Crystal, System, Theory, Remark, Result
dissociation of adsorbed N2H4 into 2 NH2* on Mo(110) precovered with 2.3 EtCp nm⁻², 1.75 nm² cell, rev-vdW-DF2, this method missed its lab check on clean surfaces' barriers, "activation barrier relative to the adsorbed reactant 0.29 eV; reverse barrier height, E_b,rev, from products at infinite separation on the surface 3.10 eV"
the reaction Al(C2H5)2(EtCp)* → Al(C2H5)2* + (EtCp)* on Al/Ru-terminated RuAl(110), -, optB88-vdW//rev-vdW-DF2, "the same calculation in rev-vdW-DF2 missed its lab check; an adsorbate's ring lies on the surface, and has nearly left its metal", activation barrier relative to the adsorbed reactant 0.17 eV
"NiSi(010) surface step SiCl3CH2CHCH2(ad) → SiCl2CH2CHCH2(ad) + Cl(ad) (Ni/Si-terminated, cell edges b < a < c)", -, RPBE//rev-vdW-DF2, the saddle is mainly another motion than the bond's breaking, activation barrier relative to the adsorbed reactant 0.78 eV; E_TS − E(gas-phase reactant) 0.07 eV
bond cleavage in HCOOH* yielding CHOH* and O* on the (211) facet of Rh after preadsorption of 1.7 C5H4Et per nm², 1.78 nm² cell, optB88-vdW//rev-vdW-DF2, the same calculation in rev-vdW-DF2 missed its lab check on clean surfaces' barriers, "activation barrier relative to the adsorbed reactant 0.84 eV; reverse barrier height, E_b,rev, from products at infinite separation on the surface 1.17 eV"
CH3CH(CH3)OH* → CH3CH(CH2)OH* + H* step on the (111) facet of Ir precovered with 1.9 hfac per nm², "1.61 nm² cell, hfac: hexafluoroacetylacetonate", optB88-vdW//rev-vdW-DF2, the same calculation in rev-vdW-DF2 missed its lab check on clean surfaces' barriers, activation barrier relative to the adsorbed reactant 0.76 eV
SiH3N(CH3)2(ads) → N(CH3)2(ads) + SiH3(ads) on Si-terminated TiSi2(111) (C54 phase) precovered with 1.7×10¹⁴ C6H6 per cm², 1.82 nm² cell, r2SCAN+rVV10//rev-vdW-DF2, "the same calculation in rev-vdW-DF2 missed its lab check on clean surfaces' barriers; the barrier may be too high, as the path starts above the reactants' lowest state", activation barrier relative to the adsorbed reactant 0.40 eV
the reaction Al(CH3CH(CH2)CH3)I2* → AlI2* + CH3CH(CH2)CH3* on Al/Cu-terminated θ-CuAl2(101), -, r2SCAN+rVV10//rev-vdW-DF2, the same calculation in rev-vdW-DF2 missed its lab check, activation barrier relative to the adsorbed reactant 0.75 eV; E_TS − E(gas-phase reactant) -1.43 eV
splitting of surface-bound SiI3OC(CH3)(CHC(CH3)(O)) into acac* and SiI3* on the Co/Si-terminated (110) facet of CoSi2, acac: acetylacetonate, optB88-vdW//rev-vdW-DF2, "the same calculation in rev-vdW-DF2 missed its lab check; a lower, chelated state may have been missed; a lower path, on which other bonds change too, may exist", activation barrier relative to the adsorbed reactant 0.53 eV
reaction Ru(CH2CHCHCH2)(PhEt)* → Ru(CH2CHCHCH2)* + PhEt* on Ru(0001) precovered with 10.1 H per nm², "1.59 nm² cell, PhEt: ethylbenzene", optB88-vdW//rev-vdW-DF2, "the same calculation in rev-vdW-DF2 missed its lab check on clean surfaces' barriers; an adsorbate's ring lies on the surface, and has nearly left its metal; the search may have missed a lower arrangement of the layer", activation barrier relative to the adsorbed reactant 0.14 eV